Calculated properties

The (112) surface of Li2CdSiTe4 (I-4, No. 82) was studied in DFT (r2SCAN), where its E_surf equals 0.38 J/m^2. The (201) surface of Be2NiO3 (P-4m2, No. 115) (non-spin-polarized) was studied in DFT (r2SCAN) (remark: may be polar), where its E_surf equals 1.72 J/m^2. The (401) surface of Cs3BiTe3 (C2/c) was studied in r2SCAN+rVV10, where its E_surf equals 0.23 J/m^2. Within DFT (r2SCAN), the (110) surface of Ba2MgTaO6 (Fm-3m, No. 225) is found to have an E_surf of 1.00 J/m^2. The (221) surface of Li3Pd (Fm-3m, No. 225) was studied in DFT (r2SCAN) (remark: perhaps lowered by a distortion), where its E_surf equals 0.67 J/m^2. Within r2SCAN+rVV10, the (311) surface of cubic BAs (F-43m) (remark: may be polar) is found to have an E_surf of 2.14 J/m^2. The (20-21) surface of Mg2SbN (P63/mmc, No. 194) was studied in DFT (r2SCAN), where its E_surf equals 0.95 J/m^2. The (113) surface of MnFeCo4GaSi (P4/mmm, No. 123) was studied in DFT (r2SCAN), where its E_surf equals 2.49 J/m^2. The (105) surface of CaFe2As2 (I4/mmm, No. 139) was studied in DFT (r2SCAN), where its E_surf equals 0.69 J/m^2. The (100) surface of BiNb3O9 (Pc, No. 7) was studied in DFT (r2SCAN), where its E_surf equals 0.86 J/m^2. The (110) surface of GaAlS3 (Cm, No. 8) was studied in r2SCAN+rVV10, where its E_surf equals 0.66 J/m^2. The (100) surface of cubic NbC was studied in DFT (r2SCAN), where its E_surf equals 1.54 J/m^2. Experimentally, NbC (Fm-3m) has a mean surface energy of 2.35 J/m². The (110) surface of Zr2Co2SnTe (P-4m2) (no spin) was studied in r2SCAN+rVV10, where its E_surf equals 2.20 J/m^2. Within DFT (r2SCAN), the (0001) surface of Rb2W3O9(TeO3) (P31c, No. 159) is found to have an E_surf of 0.36 J/m^2. The (221) surface of CaIn3N4 (P-43m, No. 215) was studied in r2SCAN+rVV10, where its E_surf equals 1.16 J/m^2. The (10-10) surface of InGaTeO6 (P312, No. 149) was studied in DFT (r2SCAN), where its E_surf equals 1.37 J/m^2. Within r2SCAN+rVV10, the (113) surface of TlBiSe2 (P4/mmm, No. 123) (remark: perhaps lowered by a distortion) is found to have an E_surf of 0.25 J/m^2. Within DFT (r2SCAN), the (211) surface of Ta6InSb (Pm-3) is found to have an E_surf of 2.00 J/m^2. Within DFT (r2SCAN), the (103) surface of Ag2MgGeS4 (I-42m, No. 121) is found to have an E_surf of 0.49 J/m^2. Within r2SCAN+rVV10, the (010) surface of Li2Cd3GeTe3Se2S (P1, No. 1) is found to have an E_surf of 0.44 J/m^2. Within r2SCAN+rVV10, the (11-21) surface of Mg4InGa3Sb4Se4 (P3m1, No. 156) (remark: may be polar) is found to have an E_surf of 0.62 J/m^2. The (210) surface of Ca3YO4 (Pm-3m, No. 221) was studied in DFT (r2SCAN), where its E_surf equals 1.05 J/m^2. Within r2SCAN+rVV10, the (001) surface of Cs4Ba3Bi(CO3)4SeF3 (Pmm2, No. 25) is found to have an E_surf of 0.44 J/m^2. Within r2SCAN+rVV10, the (102) surface of CuBe2AlTe4 (I-42m, No. 121) is found to have an E_surf of 0.55 J/m^2. Within DFT (r2SCAN), the (061) surface of Ta5W2Mo2B2 (Cmmm, No. 65) is found to have an E_surf of 3.55 J/m^2. Within DFT (r2SCAN), the (0001) surface of Mn3Co2Ni (P-3m1, No. 164) is found to have an E_surf of 2.57 J/m^2. Within DFT (r2SCAN), the (111) surface of LiFeSi2 (Fm-3m, No. 225) (non-spin-polarized) is found to have an E_surf of 0.85 J/m^2. The (011) surface of PON (Cc, No. 9) was studied in DFT (r2SCAN) (remark: may be polar), where its E_surf equals 1.66 J/m^2. Within DFT (r2SCAN), the (10-12) surface of AlB2-type HfB2 (P6/mmm, No. 191) is found to have an E_surf of 3.64 J/m^2. The (20-21) surface of Hf12Ti8Be2Ga5Sb9 (P-62m) was studied in DFT (PBEsol), where its E_surf equals 1.76 J/m^2. The (001) surface of NaPrSnSe3 (C2, No. 5) was studied in r2SCAN+rVV10, where its E_surf equals 0.46 J/m^2. The (001) surface of CaLaNb2O3N3 (Pm) was studied in DFT (r2SCAN), where its E_surf equals 1.29 J/m^2.